Within r2SCAN, KHg2-type Al<sub>2</sub>Sr is found to have an enthalpy of formation of -0.30 eV atom⁻¹.

orthorhombic cesium calcium tribromide [#62] was studied in r2SCAN+rVV10, where its enthalpy of formation equals -2.26 eV atom⁻¹.

Within r2SCAN+rVV10, tetragonal Zr<sub>2</sub>Ni<sub>2</sub>GaSb (zirconium nickel gallium antimonide) [#115] is found to have a volume per atom of 17.8 Å^3/atom.

monoclinic yttrium cyanamide [#12] was studied in r2SCAN+D4, where its density equals 3.56 g/cm³ and its ΔE vs. competing phases equals -222 meV per atom.